Computed values

Ag8As (I4/mmm), (100) surface, 4.3 Å film by LDA (remark: doubtful) → density of states within about 0.2 eV of the Fermi level 0.418 states/eV per atom
LaAu2ZnAl2 (P-3m1), (11-20) surface, 6.6 Å film by r2SCAN → mean distance to the nearest neighbour 2.701 Å, distance between the film's outermost nuclei 4.876 Å, shortest distance between two atoms 2.536 Å
monoclinic HgZn4S3Te2 (#8) by PET-OMat-S (machine-learned potential) → volume 25 Å³ per atom
Co2Pd7Ni5 (P3m1) by SevenNet-l3i5 (machine-learned potential) → bulk modulus 176 GPa
Y3Ga2SnGe (Cm) by HSE06 → computed band gap 0.0 eV
trigonal TaWSSe3 (#164), W_Ta^0 defect, 36-atom cell by HSE06 → density of states within about 0.4 eV of the Fermi level 0.261 states/eV per atom
HfZrTa2Se8, V_Se^0 defect (next to 1 Ta and 2 Zr) in a sheet, 36-atom cell, from the pure elements by HSE06 (remark: doubtful: it includes the strain energy of another functional's geometry) → formation energy 2.1 eV
InGa2P2Sb (Cm), (010) surface, 8.2 Å film by HSE06 → electron affinity 3.8 eV
monoclinic La3Pt2Cu4(001) surface (#12), 8.0 Å film by PBEsol → surface energy 1.1 J/m²
K2PdH6 (Fm-3m) by r2SCAN → longitudinal speed of sound in a polycrystal 3.578 km/s, transverse speed of sound in a polycrystal 2.029 km/s, elastic Debye temperature 272.7 K
tetragonal Ca2NiAgC (#123), V_Ca^0 defect, 30-atom cell by LDA → density of states within about 0.4 eV of the Fermi level 0.390 states/eV per atom
tetragonal Ti2W2N3 (#139), P_N defect (next to 4 Ti and 2 W), 1 in 15 by PBEsol → substitution energy 4.2 eV
monoclinic Ag2Cu3NiSn2 (#6) by r²SCAN+rVV10 → density of states within about 0.4 eV of the Fermi level 0.356 states/eV per atom
AgCuIn2Bi2 (F222) by r2SCAN → density of states within about 0.4 eV of the Fermi level 0.366 states/eV per atom
hexagonal Ti2TaCu6(10-10) surface (#191), 12.6 Å film by LDA → work function 4.5 eV
Zn5S4Te (I-4), (100) surface, 13.0 Å film by r²SCAN+D3(BJ) → computed smallest direct gap 2.206 eV
tetragonal Cs2SbOF5 (#107), V_F^0 defect (3-fold site), 36-atom cell by LDA → net spin moment of the cell 1 μB, largest spin moment on one atom 0.449 μB
tetragonal VPdAu(110) surface (#107), 5.8 Å film by r2SCAN → computed band gap 0.0 eV
RhPt2Al3, film with its surfaces parallel to the (110) planes, about 8 Å thick, with Ru for the outermost Al by r2SCAN → net magnetic moment 0.5 μB per atom
trigonal Sc3InAl2N6 (#164), Al_Sc^0 defect (site 2 of 2), 48-atom cell by HSE06 → computed widest gap near the Fermi level 2.475 eV, computed gap between filled and empty levels 2.475 eV
Zr2TiN2 (C2/m), (010) surface, 9.2 Å film by HSE06 → work function 3.3 eV
Rb5CuSb2 (R-3m), substitutional K impurity at the Rb site (next to 8 Rb and 6 Sb), 1 in every 20 substituted by HSE06 → computed widest gap near the Fermi level 1.194 eV, computed gap between filled and empty levels 1.194 eV
rhombohedral BeZnSeTe (#160), Bi_Se defect, 1 in 7 by r2SCAN → lattice constant a 4.057 Å, lattice constant c 19.58 Å, mean distance from the doped site to its 4 nearest neighbours 2.620 Å, change in volume per atom 2.622 %
tetragonal HfZr3VN5(110) surface (#107), 9.0 Å film by PBEsol (remark: not the ground state) → surface energy 1.5 J/m²